{"formula": "inverse perovskite Sm3SnN", "xc": "DFT (r2SCAN)", "formation energy [eV per atom]": -1.16}
{"formula": "SrLaGa4", "sg": "P6/mmm", "case": "(0001) surface", "xc": "DFT (r2SCAN)", "work function [eV]": 1.91}
{"formula": "rhombohedral Mg2Cu3Zn intermetallic", "sg": "R-3m, rhombohedral", "xc": "r2SCAN+rVV10", "bulk modulus [GPa]": 101}
{"formula": "rhombohedral Al5 La2 O24 Sr6 Ta3", "sg": "R-3m, rhombohedral", "xc": "hybrid DFT (HSE06)", "volume [Å³ per atom]": 11.5}
{"formula": "(110)-oriented orthorhombic Mg2 N8 Si5 surface", "sg": "Pmn2_1, orthorhombic", "xc": "DFT (r2SCAN)", "ionization potential [eV]": 5.66}
{"formula": "trigonal I1 K1 O6 Pb1", "sg": "P312, trigonal", "xc": "hybrid DFT (HSE06)", "calculated band gap [eV]": 3.09}
{"formula": "Sr2GeO4", "sg": "Pna21", "xc": "hybrid DFT (HSE06)", "net magnetic moment [μB per atom]": 0.00}
{"formula": "(001)-oriented monoclinic platinum silicide Pt6Si5 surface", "sg": "P2_1/m, monoclinic", "xc": "DFT (r2SCAN)", "surface energy [J/m²]": 1.56}
{"formula": "rhombohedral ordered Hf0.75Zr2.25O", "sg": "R32, rhombohedral", "xc": "r2SCAN+rVV10", "volume [Å³ per atom]": 17.6}
{"formula": "Ca8Ti7GeO24", "sg": "I4/m", "xc": "hybrid DFT (HSE06)", "calculated band gap [eV]": 3.98}
{"formula": "orthorhombic lanthanum iron silicide LaFeSi2", "sg": "Cmcm, orthorhombic", "xc": "DFT (r2SCAN)", "bulk modulus [GPa]": 96}
{"formula": "high-temperature clinoenstatite (MgSiO3)", "xc": "DD-r2SCANH", "calculated band gap [eV]": 8.89, "measured": "MgSiO3 (enstatite, Pbca): band gap = 8.8 eV (300 K, normal-incidence specular reflectance)"}
{"formula": "Nb2CS MAX phase", "sg": "P6_3/mmc, hexagonal", "xc": "DFT (PBEsol)", "density [g/cm³]": 7.14, "energy above competing phases [meV/atom]": -2, "states at Fermi level [per eV per atom]": 0.39}
{"formula": "tetragonal Nb5GaSn2 intermetallic", "sg": "I4/mcm, tetragonal", "case": "(211) surface", "xc": "r2SCAN+rVV10", "work function [eV]": 3.87}
{"formula": "(011)-oriented orthorhombic calcium nickel germanide Ca5Ni17Ge8 surface", "sg": "Amm2, orthorhombic", "case": "ISPIN = 1", "xc": "DFT (r2SCAN)", "surface energy [J/m²]": 1.21}
{"formula": "CdZn15O16", "sg": "Cm", "xc": "B3LYP", "net magnetic moment [μB per atom]": 0.00}
{"formula": "Sr32V7MoN32", "sg": "P1", "xc": "DFT (r2SCAN)", "net magnetic moment [μB per atom]": 0.01}
{"formula": "hexagonal tin tungsten oxide Sn5W8O22", "sg": "P6_3/m, hexagonal", "case": "point defect Ru_W", "xc": "r2SCAN, against HSE06's band edges", "defect's donor level, below the conduction-band bottom [eV]": 1.68, "defect's acceptor level, above the valence-band top [eV]": 1.63, "defect's deepest level, from the nearer band edge [eV]": 0.73, "peak of the defect's emission [eV]": 1.22, "defect's classical barrier to capture [eV]": 0.90}
{"formula": "tetragonal Co3Pd5 intermetallic", "sg": "P4/mmm, tetragonal", "case": "(102) surface", "xc": "RPBE", "work function [eV]": 4.53}
{"formula": "orthorhombic Y2CoSn6 intermetallic", "sg": "Cmmm, orthorhombic", "case": "(010) surface", "xc": "DFT (r2SCAN)", "remark": "on the Y side of (010), next to Y", "barrier to splitting adsorbed H2 in r2SCAN [eV]": 0.73, "barrier to splitting gaseous H2 in r2SCAN [eV]": 0.539, "energy of H2's fragments side by side in r2SCAN [eV]": -0.51, "transition-state energy for splitting H2 in r2SCAN [eV]": 0.54}
{"formula": "orthorhombic scandium telluride Sc9Te2", "sg": "Cmc2_1, orthorhombic", "xc": "r2SCAN+rVV10", "shear modulus [GPa]": 39, "Young's modulus [GPa]": 98}
{"formula": "orthorhombic Y2Cu2Ag intermetallic", "sg": "Cmmm, orthorhombic", "case": "(111) surface", "xc": "r2SCAN+rVV10", "surface energy [J/m²]": 1.34}
{"formula": "Hf2Pd2In", "sg": "P4/mbm", "case": "(310) surface", "xc": "DFT (r2SCAN)", "surface energy [J/m²]": 1.68}
{"formula": "Lu2ReIr3", "sg": "P63/mmc", "xc": "phonons alone in r2SCAN, at 300 K", "mean free path of electrons at 300 K in r2SCAN [nm]": 2.6}
{"formula": "CaPd4Al8", "sg": "I4/mmm", "xc": "r2SCAN+rVV10", "elongation of the equilibrium shape": 1, "flatness of the equilibrium shape": 1.03, "share of the equilibrium shape on its main form of face [%]": 25, "mean surface energy of the equilibrium shape [J/m²]": 1.60, "formation energy of a 5 nm particle [eV per atom]": -0.494, "sphericity of the equilibrium shape": 0.96}
{"formula": "hexagonal strontium aluminum silicide SrAlSi", "sg": "P-6m2, hexagonal", "xc": "r2SCAN+rVV10", "volume [Å³ per atom]": 24.7}
{"formula": "CaMg11Pd", "sg": "C2/m", "xc": "DFT (r2SCAN)", "shear modulus [GPa]": 20, "Young's modulus [GPa]": 53}
{"formula": "triclinic ordered Ag2Te0.5S2.5", "sg": "P-1, triclinic", "xc": "r2SCAN+rVV10", "shear modulus [GPa]": 8, "Young's modulus [GPa]": 22}
{"formula": "tetragonal potassium gallium telluride KGaTe2", "sg": "I4/mcm, tetragonal", "xc": "r2SCAN+rVV10", "bulk modulus [GPa]": 23}
{"formula": "orthorhombic neodymium aluminum germanide Nd2Al3Ge", "sg": "Pmm2, orthorhombic", "xc": "r2SCAN+rVV10", "density [g/cm³]": 5.34, "energy above competing phases [meV/atom]": 17, "states at Fermi level [per eV per atom]": 0.33}
{"formula": "Au2InGa", "sg": "P21/m", "case": "neutral In vacancy", "xc": "DFT (r2SCAN)", "change of the net moment by a vacancy [μB]": 0.00}
{"formula": "Ta3AlC", "sg": "Cmcm", "xc": "DFT (r2SCAN)", "lowest plasma frequency of any direction [eV]": 2.34, "highest plasma frequency of any direction [eV]": 4.11, "plasma frequency along a [eV]": 4.11, "plasma frequency along b [eV]": 2.34, "plasma frequency along c [eV]": 4.09, "root-mean-square Fermi velocity [10⁵ m/s]": 4.69}